Simulation summary

We ran DD-r2SCAN on a C interstitial in baddeleyite-type hafnium oxide (net spin 1 μB at charge +3 and 0 μB at charge +2, in a metastable form at charge +2) (remark: one charge is never the lowest (negative U); the host also self-traps holes; such values missed their lab check) and found that its E_em for hole capture at q = +2 (vertical, if radiative) is 0.92 eV and its vertical valence-band-to-defect transition energy, initial charge +3 is 4.84 eV.